[transition-state theory on r2SCAN+rVV10 (no better than guessing on published processes)] bare Si(100), with buckled dimers (p(2×2)) versus methylated amorphous SiO2 (a model of SiOCH), with 2.8 Si-CH3 and 1.4 OH per nm², initial uptake of GeCl4 with no inhibitor, precursor partial pressure 10 Pa (remark: this method missed its lab check on sticking probabilities; first steps on ideal surfaces, not a film's selectivity; one patch of a glass that a learned potential made; the slab may have a lower form; this approach missed its lab check on selectivity; uptake on bare Si may be too low): Δlog₁₀(uptake rate) at 400 °C (bare Si minus SiOCH) = 7.5, Δlog₁₀(uptake rate) at 500 °C (bare Si minus SiOCH) = 6.7, Δlog₁₀(uptake rate) at 600 °C (bare Si minus SiOCH) = 6.0